According to PET-OMAD-S (machine-learned potential), ordered Nb₁.₅Ta₁.₅Al in R32 has an E_form of -0.15 eV per atom. According to BLYP, Y₂La₂N₃F₃ in Pm (remark: doubtful: it includes the strain energy of another functional's geometry) has an E_form of -2.57 eV per atom. At the MACE-MPA-0 (machine-learned potential) level, Hf2Zr3O10 in R-3m shows an E_form of -3.53 eV per atom. According to DFT (r2SCAN), macedonite (TiPbO₃) has an E_form of -2.56 eV per atom. As measured, it has a formation enthalpy of -1145.2 kJ/mol, or -2.3738 eV/atom (tetragonal, 298 K).